Calculated properties

- ZrSnS2Se2 (space group P3m1), +2% uniaxial strain along [1-100]: HSE06@PBE calculated smallest direct gap 2.004 eV
- NbSI2, two-dimensional crystal: HSE06 calculated smallest direct gap 1.298 eV
- ZrSiO4 (space group P-4m2): GW (G0W0@PBEsol) calculated smallest direct gap 3.813 eV
- WMoO6, two-dimensional crystal: PBEsol calculated smallest direct gap 2.172 eV